Calculated properties

formula  space group  system  theory  remark  result
MgSiO3 in the amorphous state  -  one triplet O2 molecule, at one cell's bottleneck, in a ring of 1 Mg, 4 Si and 5 O atoms, centred 1.8 Å from the nearest atom of the undisturbed glass, closest contact O to Mg 2.14 Å, at the transition state  r2SCAN+rVV10  a learned potential made the glass; the search can miss sites where the gas takes an electron or reacts; a lower path may be missing  harmonic wavenumber of the guest with the glass held still (highest mode) 1430 cm-1; harmonic wavenumber of the guest with the glass held still (2nd highest mode) 370 cm-1; harmonic wavenumber of the guest with the glass held still (3rd highest mode) 360 cm-1; harmonic wavenumber of the guest with the glass held still (4th highest mode) 330 cm-1; harmonic wavenumber of the guest with the glass held still (5th highest mode) 270 cm-1
titanium silicon carbide  P6_3/mmc  H bound to the C vacancy, H in 6-fold Ti coordination  RPBE on rescaled r2SCAN geometries  not checked against measurements  binding energy of interstitial H to the vacancy (positive if they attract, without zero-point energy) 1.19 eV; binding energy of interstitial H to the vacancy (positive if they attract, with zero-point energy from r2SCAN) 1.16 eV
CH3CH(CH3)OH adsorbed on C6H6-precovered Mo(110) with 1.7 C6H6 per nm²  -  simulation cell of 1.75 nm² in the surface plane  rev-vdW-DF2  this method missed its lab check on clean surfaces  adsorption energy (negative if bound) -0.84 eV
amorphous phase of In-Ga-Zn-O with 5:1:6 cation stoichiometry  -  O atom (neighbours Zn at 2.02 Å (which has 4 O), Ga at 2.07 Å (5 O), Zn at 2.10 Å (4 O), In at 2.21 Å (5 O); 3.83 Å from the defect) at an O vacancy (charge +2; the missing O was bonded to 4 Zn; nearest metals Zn at 2.0 Å, Zn at 2.1 Å, Zn at 2.1 Å, Zn at 2.3 Å and Ga at 3.3 Å)  HSE06 on r2SCAN geometries  such values missed their lab check; a learned potential made the glass  quadrupole coupling C_Q of ¹⁷O -3.22 MHz; field-gradient asymmetry η 0.60
amorphous phase of In-Ga-Zn-O with 3:2:1 cation stoichiometry  -  In atom (bonded to 5 O; 3.27 Å from the defect) at an O vacancy (charge +2; the missing O was bonded to 1 In, 2 Ga and 1 Zn; nearest metals In at 2.3 Å, Zn at 2.4 Å, Ga at 2.6 Å, Ga at 2.7 Å and Ga at 3.1 Å)  r2SCAN meta-GGA  such values missed their lab check, which had only other elements; a learned potential made the glass  quadrupole coupling C_Q of ¹¹⁵In 288 MHz; field-gradient asymmetry η 0.26
(101) surface of α-cristobalite SiO2 with 4.9 Q³ silanols per nm²  -  reaction O-H* + BH3 → O-BH2* + H2 (first ligand exchange), periodic cell with a 1.63 nm² cross section  HSE06-D3(BJ)//r2SCAN+rVV10 with a CCSD(T) cluster correction  r2SCAN+rVV10 missed its lab check on barriers  activation barrier (from the adsorbed state) 1.07 eV; transition-state energy (relative to the separated reactants) 0.25 eV; reverse barrier (from the adsorbed products) 1.65 eV
fluorite calcium fluoride  -  H_i center, charge -1, Oh symmetry  HSE06 at r2SCAN's lattice  -  mean distance from H to 8 F neighbours (for the defect's H) 2.501 Å
amorphous phase of In-Ga-Zn-O with 1:4:1 cation stoichiometry  -  O atom (neighbours Ga at 1.90 Å (which has 4 O), Ga at 1.92 Å (4 O), In at 2.08 Å (4 O); 2.44 Å from the defect) at an O vacancy (charge 0; the missing O was bonded to 3 Ga; nearest metals Ga at 1.4 Å, Ga at 1.7 Å, Ga at 2.0 Å, Ga at 3.3 Å and Ga at 3.7 Å), broadened by 1 eV, energy scale aligned to the experimental peak of ZnO  r2SCAN with a full core hole  such values missed their lab check; a learned potential made the glass; includes a lasting rearrangement of the glass  onset of the O K-edge absorption (where the cross-section reaches 0.25 Mb) 532.49 eV; centroid of the O K-edge absorption (over 528 to 548 eV) 538.41 eV; peak energy of the O K-edge absorption (1st of 4 peaks) 533.8 eV; peak energy of the O K-edge absorption (2nd of 4 peaks) 535.5 eV; peak energy of the O K-edge absorption (3rd of 4 peaks) 537.3 eV; peak energy of the O K-edge absorption (4th of 4 peaks) 544.5 eV
solid Hf(C5H5)2(CH6B)Cl (CH6B has SMILES [BH3-]C)  -  P21/c molecular solid, 8 f.u. in each primitive cell, hypothetical packing borrowed from the analogous zirconium compound  rev-vdW-DF2  -  mean Hf-Cl bond length 2.479 Å; mean Hf-C bond length 2.489 Å; mean Hf-B bond length 2.535 Å; shortest intermolecular C-C contact 3.07 Å; shortest intermolecular H-H contact 1.98 Å; shortest intermolecular Cl-H contact 2.66 Å
HfZrO4  Pc  Ta on Hf's site, polar orthorhombic phase, Hf and Zr in alternate (001) planes, charge 0, spin 1/2, about C1 symmetry, nucleus: Zr with 7 O at 2.04 to 2.26 Å, 3.92 Å from the atom with the most spin  r2SCAN on HSE06 geometries  -  net spin on the atom (in its Voronoi cell) 0.012 electrons
amorphous In-Ga-Zn oxide (In:Ga:Zn = 2:3:1)  -  Ga atom (bonded to 4 O; to 5 O without the defect; 3.00 Å from the defect) at interstitial H (charge -1; as H on metal; nearest metals In at 1.9 Å, In at 2.0 Å, Ga at 3.0 Å, Ga at 3.2 Å and In at 3.4 Å)  r2SCAN meta-GGA  such values missed their lab check; a learned potential made the glass; the structure isn't a minimum in HSE06; usually not the lowest form at this charge  quadrupole coupling C_Q of ⁷¹Ga -13.4 MHz; field-gradient asymmetry η 0.46
monoclinic hafnium oxide  -  (O_i + W_Hf) complex, charge -1, spin 1/2, about C1 symmetry, nucleus: O with 3 Hf at 2.17 to 2.27 Å and 1 W at 2.25 Å, 2.25 Å from the atom with the most spin  r2SCAN on HSE06 geometries  -  quadrupole coupling eQVzz/h of ¹⁷O -2.06 MHz; net spin on the atom (in its Voronoi cell) 0.024 electrons